Calculated properties

When BaAgF6 in C2/m is calculated with SG4, the calculated band gap Eg is 0.00 eV.

We ran HSE06 hybrid DFT on the (100) face of dicopper tin trisulfide in Cmc21 (11.4 Å thin film) and found that its calculated band gap Eg is 1.26 eV.

When CaZnSn in P63mc is calculated with HSE06 hybrid DFT, the calculated band gap Eg is 0.00 eV.

We ran HSE06 hybrid DFT on Ti3NSe in Cmcm and found that its calculated band gap Eg is 0.00 eV.

When Y2Ni3InGe4 in P-4m2 is calculated with HSE12, the calculated band gap Eg is 0.00 eV.

When Ba2AuO2Cl in R-3m is calculated with AM05, the calculated band gap Eg is 2.37 eV.

When the (010) face of BaYCuSe3 in P21/m (6.1 Å thin film) is calculated with HSE06 hybrid DFT, the calculated band gap Eg is 1.91 eV.

We ran mTASK on InAl4AsSb2P2 in Imm2 and found that its calculated band gap Eg is 1.82 eV.

We ran r2SCAN meta-GGA on the (110) surface of Y4ZnAl3 in P4/mmm (12.4 Å film) and found that its calculated band gap Eg is 0.00 eV.

When the (100) face of SrScP in P4/nmm (10.4 Å thin film) is calculated with HSE06 hybrid DFT, the calculated band gap Eg is 0.00 eV.

When Hf3Rh2PdGaAl2 in Amm2 is calculated with HSE06 hybrid DFT, the calculated band gap Eg is 0.00 eV.

We ran r2SCAN meta-GGA on the (100) face of rubidium calcium trifluoride in P4/mbm (12.5 Å thin film) and found that its calculated band gap Eg is 6.51 eV. In experiments on bulk RbCaF3 (perovskite, Pm-3m), the band gap is 10.8 eV (impurity luminescence excitation spectrum).